{"compound": "Ag2TaNbO6", "space_group": "P4/mmm, #123", "method": "SevenNet-l3i5 (machine-learned potential)", "ΔE_mix vs. Pm-3m AgTaO3 and Pm-3m AgNbO3 [meV per atom]": -0.200}
{"compound": "Ag4TaNb3O12", "space_group": "Im-3m", "method": "SevenNet-l3i5 (machine-learned potential)", "remark": "doubtful: the cell and its end members may not have kept one structure", "ΔE_mix vs. Pm-3m AgTaO3 and Pm-3m AgNbO3 [meV per atom]": -0.162}